Calculated properties

## KYPt2As2 in Pmm2
DFT-PBE results
volumetric mass density: 8.230 g/cm^3
average nearest-neighbor distance: 2.695 Å
length of lattice vector a: 4.202 Å
unit-cell parameter b: 4.305 Å
c-axis lattice parameter: 7.450 Å
mean first-shell distance at the As site: 2.450 Å